Computed values

c-BN, complex of a sulfur dopant on a nitrogen site and hydrogen in an interstitial position, charge +1, spin 1/2, about Cs symmetry; r²SCAN on HSE06 geometries (remark: this charge is never the stable one); sum of B atomic spin populations 0.56 electrons; sum of H atomic spin populations 0.13 electrons; sum of N atomic spin populations 0.27 electrons; sum of S atomic spin populations 0.03 electrons